DFT results

Calculations on IrGa4Al (space group I4/mcm) (-3.6% biaxial strain in the (001) plane) with r2SCAN meta-GGA yield an out-of-plane strain ε⊥ for the (001) orientation of 2.916 %.
With r2SCAN meta-GGA, we obtain for CrCs2ClBr5 (space group No. 107) (-1.2% biaxial strain in the (001) plane) an out-of-plane strain ε⊥ for the (001) orientation of 1.211 %.
Calculations on PtMnLaGe2 (space group No. 119) (-1% biaxial strain in the (001) plane) with GGA-PBEsol yield an out-of-plane strain ε⊥ for the (001) orientation of 0.988 %.
With r2SCAN meta-GGA, we obtain for ordered BaIn2.5Al1.5 (space group No. 115) (-0.75% biaxial strain in the (001) plane) an out-of-plane strain ε⊥ for the (001) orientation of 0.484 %.